Calculated properties

Task: estimate the r²SCAN result for oxygen vacancy near the a-HfO<sub>2</sub>/a-In<sub>2</sub>O<sub>3</sub> interface (5.0 Å into the amorphous In2O3 from interface 1, at a site bonded to 4 In) (remark: one site in one model; shallow levels aren't counted; the defect moves or rebonds away from this site; a lower structure may be missing).
Answer: Fermi-level-independent charge state in the band gap of amorphous In<sub>2</sub>O<sub>3</sub> 2 e